DFT results

## reaction Ru(dmbd)(CO)3* → Ru(CO)3* + dmbd* on Ru(0001), dmbd: 2,3-dimethylbutadiene
rev-vdW-DF2 results
remark: this method puts whole depositions too far uphill; a ligand is bound by another atom than usual
surface reaction energy ΔE, each adsorbate in its own cell: -0.54 eV